Ag1 Al5 La6 (Cmmm)
functional: DFT-r2SCAN
bandwidth of hyperbolic dispersion: 0.00 eV
mean imaginary dielectric constant ε₂ due to interband transitions at wavelengths of 800 to 2500 nm: 35

Al2 Cu5 Ni1 (P4/mmm)
functional: DFT-r2SCAN
plasma frequency ωp: 7.06 eV
root mean square (RMS) electron velocity on the Fermi surface: 7.81 ×10⁵ m/s
resistivity–mean free path product (ρλ): 8.16 ×10⁻¹⁶ Ω m²
plasma frequency along the direction where it is lowest: 6.60 eV
largest principal value of ωp: 7.28 eV
ρλ product along the best axis: 7.79 ×10⁻¹⁶ Ω m²

Al1 As1 V6 (Pm-3)
functional: DFT-r2SCAN
volume-normalized absorption cross section of a small nanosphere in water (400–700 nm): 10 μm²/μm³
volume-normalized absorption cross section of a small nanosphere in water (700–1350 nm): 3.6 μm²/μm³

Ga1 Hf1 Nb2 (Cmcm)
functional: DFT-r2SCAN
distance between nearest niobium atoms: 2.74 angstrom
nearest-neighbour bond length d(Nb–Ga): 2.77 angstrom
nearest-neighbour bond length d(Hf–Ga): 2.80 angstrom